Simulation summary

crystal; symmetry; system; method; remark; isotropic ²⁵Mg hyperfine coupling a [MHz]; axial ²⁵Mg hyperfine coupling b (A∥ = a + 2b) [MHz]
MgO; Fm-3m; Pt on Mg's site, charge -1, spin 1/2, about D4h symmetry, nucleus: Mg with 6 O at 1.99 to 2.12 Å, 4.23 Å from the atom with the most spin, mean of 4 alike; r²SCAN on HSE06 geometries; the isotropic part lacks core polarization; -4.54; -0.39